Simulation summary

trigonal ZnGa<sub>2</sub>ON<sub>2</sub> (space group P3m1, no. 156) by r2SCAN+rVV10 => atomic volume 11.4 Å^3/atom